TiMnGaC (titanium manganese gallium carbide) (P63mc), (10-10) face, 10.2 Å thick film; DFT (PBEsol); density of states within about 0.2 eV of the Fermi energy 0.612 states/eV per atom; electron spin polarization in an energy window around EF -18.41 %
intermetallic ZrNi2Sn (P63/mmc); HSE06 hybrid DFT; density of states within about 0.2 eV of the Fermi energy 0.522 states/eV per atom
intermetallic NbW8 (I4/mmm), (100) face, 9.5 Å thick film; DFT (PBEsol); density of states within about 0.2 eV of the Fermi energy 0.715 states/eV per atom
Ca2Ru3O8 (C2/m), (110) surface, 14.9 Å film; DFT (PBEsol); density of states within about 0.2 eV of the Fermi energy 0.569 states/eV per atom; electron spin polarization in an energy window around EF -9.38 %; maximum spin magnetic moment on a single atom 0.280 Bohr magnetons
intermetallic TiVRuSn (F-43m), (110) face, 11.1 Å thick film; HSE06 hybrid DFT; density of states within about 0.2 eV of the Fermi energy 0.123 states/eV per atom; electron spin polarization in an energy window around EF 97.87 %; maximum spin magnetic moment on a single atom 2.712 Bohr magnetons
FeCoNi3 (I4mm), (110) surface, 6.9 Å film; DFT-LDA; density of states within about 0.2 eV of the Fermi energy 1.445 states/eV per atom; electron spin polarization in an energy window around EF -74.37 %; maximum spin magnetic moment on a single atom 2.886 Bohr magnetons
intermetallic RhCoZnSn (F-43m), (110) face, 8.6 Å thick film; DFT-LDA; density of states within about 0.2 eV of the Fermi energy 0.735 states/eV per atom; electron spin polarization in an energy window around EF -3.75 %; maximum spin magnetic moment on a single atom 0.065 Bohr magnetons
intermetallic V5MoMn4 (P4/mmm); DFT (PBEsol); density of states within about 0.2 eV of the Fermi energy 0.604 states/eV per atom
Zr3MoRu2Si3 (zirconium molybdenum ruthenium silicide) (Amm2), (010) face, 11.8 Å thick film; r2SCAN meta-GGA; density of states within about 0.2 eV of the Fermi energy 0.579 states/eV per atom
intermetallic Mg4TiPt5 (P4/mmm), (110) face, 6.2 Å thick film; r2SCAN+SOC; density of states within about 0.2 eV of the Fermi energy 0.441 states/eV per atom
intermetallic Mg7In2 (P-31m), (11-20) face, 8.3 Å thick film; MS0 (remark: doubtful: the cells may differ in a second way, such as a distortion that only some of them made, so their differences needn't come from the stated change); density of states within about 0.2 eV of the Fermi energy 0.335 states/eV per atom
ZrMoSi (zirconium molybdenum silicide) (Pnma), (001) face, 12.3 Å thick film; MS-B86bl; density of states within about 0.2 eV of the Fermi energy 0.584 states/eV per atom
Sr2Ga2Ge (strontium gallium germanide) (C2/m), (010) face, 8.4 Å thick film; HISS; density of states within about 0.2 eV of the Fermi energy 0.433 states/eV per atom
Ti2As (I4/mmm), (001) surface, 21.1 Å film; r2SCAN+rVV10; density of states within about 0.2 eV of the Fermi energy 0.830 states/eV per atom
intermetallic VMo (Fd-3m); v2-sregTM; density of states within about 0.2 eV of the Fermi energy 0.853 states/eV per atom; average electron speed at the Fermi level 5.253 10⁵ m/s
La2Rh3Zn (P63/mmc), (10-10) surface, 9.6 Å film; DFT (PBEsol); density of states within about 0.2 eV of the Fermi energy 0.688 states/eV per atom